Simulation summary

Within LDA on r²SCAN+rVV10 geometries, a slab model of the monoclinic ZrO2 (010) surface (P21/c, free-standing, 6 cation layers) (double-sided NH3 adsorption, 2 per side per 27 Å² cell) (remark: not checked against measurements; sensitive to the arrangement of H) is found to have a magnitude of the vacuum potential step across the slab of 0.01 eV.

One CO2 molecule in a-SiCN:H with 21 at.% H (modeled as Si46N32C26H28) (guest at the saddle point, in the migration bottleneck of one glass model, centred 1.41 Å from the nearest atom before gas insertion, tightest contact C to H 1.91 Å) was studied in r²SCAN+rVV10 (remark: the glass is a bond-switching model; for the intact gas, which may also react with the glass; the gas reacts beyond the saddle), where its 7th highest guest harmonic frequency in the frozen-host approximation equals 210 cm^-1 and its 8th highest guest harmonic frequency in the frozen-host approximation equals 150 cm^-1.